First-principles data

1. bare (110)-oriented tungsten surface, surface W atom (bonded to H and 10 W, and to C of the adsorbate; level with the adsorbate-free surface's top heavy atom; one of 4 alike) beside reacted HfCp2Me2 (split into C10H10Hf (on W) and 2 × CH3 (on W)), coverage = 0.88/nm2: PBEsol ΔSCF on r2SCAN+rVV10 geometries (remark: its lab check passed, but had no case like this; other products may be lower) W 4f7/2 BE (vs. E_F, one-point calibration to experiment) 31.22 eV, W 4f7/2 core-level shift with respect to the substrate line -0.17 eV
2. W(110)/a-Al2O3/W(110) (+6.2 O/nm²), W atom (bonded to 1 O at 2.08 Å and 9 W at 2.58 to 3.21 Å; in the electrode's outer plane) in a stack: PBEsol ΔSCF on r2SCAN geometries (remark: atoms' shifts narrowly missed their lab check; one small model of the interface; the stack has a lower, rebuilt form) W 4f7/2 BE (vs. E_F, calibrated to one measured line) 30.97 eV, W 4f core-level shift relative to the mean binding energy inside the electrode -0.19 eV, initial-state W 4f binding-energy shift with respect to the average line position in the electrode interior -0.13 eV, final-state component of the W 4f CLS (vs. mean line in the electrode interior) -0.06 eV